Simulation summary

Task: estimate the MACE-MPA-0 (machine-learned potential) result for monoclinic lead cadmium selenide (Pb<sub>3</sub>Cd<sub>2</sub>Se<sub>5</sub>) (C2/m, monoclinic) (ε<sub>biax</sub> = -1% in the (001) plane).
Answer: volume 27 Å³/atom

Q: What does r2SCAN+D3(BJ) give for trigonal Au<sub>2</sub>CuClBr<sub>2</sub> (P3m1, trigonal) (remark: doubtful)?
A: The density of states within about 0.2 eV of the Fermi level is 0.186 states/eV per atom.

Task: estimate the PBEsol result for tetragonal titanium nickel silicide (Ti<sub>2</sub>NiSi) (I-4m2, tetragonal) (lattice parameters set to Mn<sub>2</sub>NiSi values).
Answer: density of states within about 0.2 eV of the Fermi level 0.693 states/eV per atom, mean Fermi velocity 2.341 10⁵ m/s and largest spin moment on one atom 0.000 μB

Task: estimate the LAK result for TaNiSi (F-43m).
Answer: calculated band gap 0.0 eV

Q: What does PBE give for rhombohedral intermetallic Ta<sub>3</sub>V<sub>8</sub>W (R3m, rhombohedral) (ε<sub>biax</sub> = -2.4% in the (0001) plane)?
A: The density of states within about 0.4 eV of the Fermi level is 0.795 states/eV per atom, the energy relative to the unstrained cell is 15.99 meV/atom and the mean in-plane stress, positive in tension is -7.767 GPa.

Task: estimate the PET-MAD-S 1.6 (machine-learned potential) result for Ti3MoSi3Ge (Pm).
Answer: shear modulus (Hill average) 69.83 GPa, Young's modulus (Hill average) 177.6 GPa, Poisson's ratio (Hill average) 0.272, longitudinal speed of sound in a polycrystal 6.404 km/s, transverse speed of sound in a polycrystal 3.585 km/s and elastic Debye temperature 480.2 K

Q: What does PBEsol+D3(BJ)-ATM give for Mo3ReS8 (P-6m2)?
A: The net magnetic moment is 0.0 μB/atom.

Task: estimate the SCAN result for tetragonal strontium barium titanium oxide (SrBaTi<sub>2</sub>O<sub>6</sub>) (P4/mmm, tetragonal) (remark: doubtful: it includes the strain energy of another functional's geometry).
Answer: formation energy -3.5 eV/atom

Q: What does rev-vdW-DF2 give for monoclinic Ta<sub>3</sub>Ge<sub>4</sub>Si<sub>2</sub> (C2, monoclinic) (strained +0.75% in shear between [010] and [001])?
A: The density of states within about 0.2 eV of the Fermi level is 0.394 states/eV per atom, the energy relative to the unstrained cell is 0.305 meV/atom and the shear stress is 0.815 GPa.

Task: estimate the PBEsol+D3 result for monoclinic copper indium aluminum oxide (Cu<sub>3</sub>In<sub>2</sub>AlO<sub>6</sub>) (C2/m, monoclinic).
Answer: mean electron effective mass 0.49 m_e

Q: What does HSE06 give for fluorite-type SrCl<sub>2</sub>?
A: The calculated smallest direct gap is 6.739 eV.
Experiment gives SrCl2 (Fm-3m) a band gap of 7.5 eV.

Task: estimate the r²SCAN result for orthorhombic Cd<sub>2</sub>Mg<sub>2</sub>S<sub>3</sub>Te (Pmmm, orthorhombic).
Answer: volume 21 Å³/atom

Task: estimate the r²SCAN result for YPb3 (Pm-3m) (remark: doubtful).
Answer: mean Fermi velocity 6.870 10⁵ m/s

Q: What does PBE give for orthorhombic Cu<sub>3</sub>VSe<sub>2</sub>S<sub>2</sub> (Cmm2, orthorhombic) (ε<sub>biax</sub> = -1.2% in the (010) plane)?
A: The volume is 21 Å³/atom.

Q: What does SevenNet-0 (machine-learned potential) give for LaLuO3 (P3m1) (remark: without LO-TO splitting)?
A: The highest zone-center phonon frequency is 515 cm-1.

Task: estimate the LDA result for rhombohedral intermetallic CoCu (R-3m, rhombohedral).
Answer: density of states within about 0.4 eV of the Fermi level 0.973 states/eV per atom, spin polarisation near the Fermi level -66.28 % and largest spin moment on one atom 1.615 μB

Q: What does PBE give for Mg2CdZnO4 (P3m1) (+3.6% biaxial strain in the (11-20) plane, other dimensions held)?
A: The lowest optical phonon at the zone centre (negative if imaginary) is 55.71 cm⁻¹.

Task: estimate the GW (G₀W₀@PBEsol) result for cubic BaTiO<sub>3</sub> (ε_[110] = +1%, uniaxial).
Answer: calculated smallest direct gap 3.207 eV
In experiments on unstrained BaTiO3 (Pm-3m), the band gap is 3.41 eV (thermal gap from high-temperature equilibrium conductivity (above 600 C), conductivity minimum vs PO2).

Task: estimate the SCAN result for tetragonal hafnium zirconium oxide (HfZrO<sub>4</sub>) (P-4m2, tetragonal) (uniaxial strain ∥ [001]: +2.4%, transverse dimensions constant).
Answer: calculated smallest direct gap 5.000 eV

Q: What does SevenNet-0 (machine-learned potential) give for orthorhombic intermetallic Fe<sub>2</sub>RhPt<sub>3</sub>Ni<sub>2</sub> (Cmmm, orthorhombic)?
A: The lowest optical phonon at the zone centre (negative if imaginary) is 56.30 cm⁻¹.

Q: What does r2SCAN+D3(BJ) give for 1T-TiTe<sub>2</sub> (P-3m1, trigonal)?
A: The lattice constant a is 3.779 Å, the lattice constant c is 6.545 Å, the density is 6.218 g/cm³, the mean distance to the nearest neighbour is 2.762 Å, the shortest distance from Ti to its first shell of neighbours is 2.762 Å and the longest distance from Ti to its first shell of neighbours is 2.762 Å.
In the lab, TiTe2 (P-3m1) shows a = 3.777, c = 6.498 Å (CdI2 type, X-ray diffraction) and a density of 6.26 g/cm³ (CdI2 type, X-ray diffraction).

Task: estimate the HSE06@PBE result for hexagonal Ga<sub>2</sub>SeS (P-6m2, hexagonal) (ε_[1-100] = -2%, uniaxial).
Answer: calculated smallest direct gap 2.002 eV

Task: estimate the LDA result for trigonal ReSeTe (P-3m1, trigonal).
Answer: density of states within about 0.2 eV of the Fermi level 0.751 states/eV per atom

Task: estimate the PET-MAD-S 1.6 (machine-learned potential) result for rhombohedral InGaSbAs (R3m, rhombohedral).
Answer: lowest optical phonon at the zone centre (negative if imaginary) 45.98 cm⁻¹